Simulation summary

tantalum monocarbide [Fm-3m], Cr_i migration by PBEsol on r2SCAN geometries (remark: not checked against measurements) → E_m (3D) 1.22 eV, formation energy of the highest transition state for Cr migration, referenced to bulk Cr 8.30 eV